Crystal & System & Method & Remark & Result \\
\hline
reaction CuO(hfac)* → Cu(hfac)* + O* on Cu(111) & hfac: hexafluoroacetylacetonate & rev-vdW-DF2 & - & copper-oxygen distance in the activated complex (bond being broken) 2.73 Å; TS imaginary mode frequency with a frozen slab (absolute value) 6 cm⁻¹; net charge on the adsorbate at the saddle point (Bader partitioning) -1.15 e; ZPE correction to Ea,fwd -0.01 eV \\
reaction Cu(dmap)2* + H* → Cu(dmap)* + Hdmap* on Al-terminated θ-CuAl2(001) & Hdmap: 1-dimethylamino-2-propanol, dmap: 1-dimethylamino-2-propoxide & rev-vdW-DF2 & an earlier saddle may be higher & copper-oxygen distance in the activated complex (bond being broken) 3.76 Å; O-H bond length in the transition state (forming bond) 1.34 Å; TS imaginary mode frequency with a frozen slab (absolute value) 1074 cm⁻¹; net charge on the adsorbate at the saddle point (Bader partitioning) -2.29 e; ZPE correction to Ea,fwd -0.07 eV \\